Computed values

Within r²SCAN on r²SCAN+rVV10 geometries, a surface O atom (bonded to Si, and to Cr of the adsorbate; 0.4 Å below the adsorbate-free surface's top heavy atom) beside the adsorbed product of the step O-H* + CrO2Cl2 → O-CrO2Cl* + HCl on OH-terminated α-cristobalite SiO2(101) bearing 4.9 single Si–OH groups per square nanometer (surface concentration Γ = 0.61 nm⁻²) (remark: the product may have lower forms) is found to have a net Bader charge of the oxygen atom in the ground state of -1.24 e.
Within r²SCAN on r²SCAN+rVV10 geometries, a surface O atom (bonded to 2 Zr, and to Si of the adsorbate; level with the adsorbate-free surface's top heavy atom) beside intact adsorbed trisilylamine on clean (-111) face of ZrO2 in the monoclinic phase (surface concentration Γ = 0.75 nm⁻²) (remark: at best metastable, as a reacted form is lower) is found to have a net Bader charge of the oxygen atom in the ground state of -1.45 e and a Bader charge on core-ionised O, counting the hole's positive charge of -0.88 e.
Interstitial O in VSi2 [P6222] (most stable site, O next to 2 Si and 2 V) was studied in r2SCAN meta-GGA, where its Bader charge on O equals -1.68 e and its V_Bader(O) equals 9.2 Å3.
Lu incorporated on the Hf sublattice paired with Sn incorporated on the Hf sublattice (Lu_Hf–Sn_Hf) in baddeleyite-type HfO2 (charge -1, atom: O with 1 Sn at 2.00 Å, 1 Hf at 2.08 Å and 1 Lu at 2.16 Å, 2.0 Å from the defect) was studied in r2SCAN meta-GGA, where its net Bader charge on O in the ground state equals -1.31 e and its defect-induced change in the Bader charge on oxygen equals -0.01 e.
Within r2SCAN meta-GGA, an additional O atom in a-TiB2 (single cell, most stable site, neighbours Ti 1.96, 1.98, 1.99, 2.11, 2.11 Å) (remark: a most stable site has a host atom moved to another place, and a lower one may have been missed; a learned potential made the glass) is found to have a Bader charge on O of -1.33 e, an estimated oxygen partial volume v_O of 8.5 Å3 and a max. host atom displacement (B moves most) of 1.81 Å.
Within r²SCAN on r²SCAN+rVV10 geometries, an O atom (bonded to C, and to Zn of the surface) of intact adsorbed HCOOH on ZnO(10-10) (wurtzite), fluorinated, 11.9 F per square nanometre (surface concentration Γ = 0.75 nm⁻²) (remark: the surface is metastable, as it has a lower form; at best metastable, as a reacted form is lower) is found to have a net Bader charge of the oxygen atom in the ground state of -1.23 e, a Bader charge on core-ionised O, counting the hole's positive charge of -0.71 e and an increase in the adsorbate's Bader electron population with the core hole (an overestimate of the charge transfer) of 0.16.
Within r2SCAN meta-GGA, Al incorporated on the Y sublattice paired with a vacant O site (Al_Y–Va_O) in cubic Y2O3 [Ia-3] (q = -2, 6-fold coordinated Y site, host Y–O bond lengths 2.25–2.33 Å) (remark: the vacancy's electrons may be shared out unevenly) is found to have a net Bader charge of one oxygen atom located 2.3 Å from the centre of the defect of -1.59 e, a net Bader charge of one oxygen atom located 2.4 Å from the centre of the defect of -1.58 e, a net Bader charge of one oxygen atom located 2.8 Å from the centre of the defect of -1.45 e, a net Bader charge of one oxygen atom located 2.9 Å from the centre of the defect of -1.45 e, a partial charge q from Bader analysis of one Y atom 3.0 Å away from the defect center, the lower in signed value of 2 types there of 1.93 e and a partial charge q from Bader analysis of one Y atom 3.0 Å away from the defect center, the higher in signed value of 2 types there of 2.08 e.
In on Ga's site next to interstitial Li in β-Ga2O3 [C2/m] (charge +1, on the Ga site with 6 O at 1.94 to 2.07 Å) was studied in r2SCAN meta-GGA, where its net Bader charge of one oxygen atom located 3.1 Å from the centre of the defect equals -1.34 e, its net Bader charge of one gallium atom located 3.2 Å from the centre of the defect equals 1.88 e, its net Bader charge of one oxygen atom located 3.2 Å from the centre of the defect equals -1.30 e, its net Bader charge of one oxygen atom located 3.3 Å from the centre of the defect equals -1.29 e, its net Bader charge of one oxygen atom located 3.4 Å from the centre of the defect equals -1.29 e and its net Bader charge of one oxygen atom located 3.8 Å from the centre of the defect equals -1.30 e.
Within r²SCAN on r²SCAN+rVV10 geometries, a surface O atom (bonded to 2 Al, and to Si of the adsorbate; 0.3 Å above the adsorbate-free surface's top heavy atom) beside reacted SiMe3Cl (split into C3H9Si (on O) and Cl (on Al)) on clean α-Al2O3(1-102) (surface concentration Γ = 0.82 nm⁻²) (remark: other products may be lower) is found to have a net Bader charge of the oxygen atom in the ground state of -1.68 e and a Bader charge on core-ionised O, counting the hole's positive charge of -0.99 e.
Al incorporated on the Mg sublattice paired with B incorporated on the Mg sublattice (Al_Mg–B_Mg) in MgO (charge state +2) was studied in r2SCAN meta-GGA, where its q_Bader(O) averaged over 2 atoms 3.6 Å from the defect center equals -1.68 e, its q_Bader(Mg) averaged over 2 atoms 3.6 Å from the defect center equals 1.66 e, its net Bader charge of one magnesium atom located 4.2 Å from the centre of the defect equals 1.66 e and its net Bader charge of one oxygen atom located 4.4 Å from the centre of the defect equals -1.66 e.
Within r²SCAN on r²SCAN+rVV10 geometries, an O atom (bonded to H and O; donating an H bond to N) of intact adsorbed H2O2 on bare (0001)-oriented β-Si3N4 surface (surface concentration Γ = 0.67 nm⁻²) (remark: the surface is metastable, as it has a lower form; at best metastable, as a reacted form is lower; less sure, as electrons probably drifted into a level that the hole pulls down) is found to have a Bader charge on core-ionised O, counting the hole's positive charge of -0.39 e and an increase in the adsorbate's Bader electron population with the core hole (an overestimate of the charge transfer) of 0.68.
Within r²SCAN on r²SCAN+rVV10 geometries, an O atom (in C3NiO3; bonded to C; O-C 1.13 Å) of the adsorbed product of the step Ni(CO)4 → Ni(CO)3* + CO* on clean Pt(111) surface (surface concentration Γ = 0.94 nm⁻²) (remark: the program warned about the relaxation's electronic state; the product may have lower forms) is found to have a net Bader charge of the oxygen atom in the ground state of -1.10 e.